Calculated properties

At the SevenNet-0 (machine-learned potential) level, cubic LaC (space group I-43m) shows an enthalpy of formation of 0.59 eV per atom. At the AM05 level, rhombohedral MnZnSe2 (space group R-3m) (remark: not the ground state; doubtful: it includes the strain energy of another functional's geometry) shows an enthalpy of formation of -0.30 eV per atom.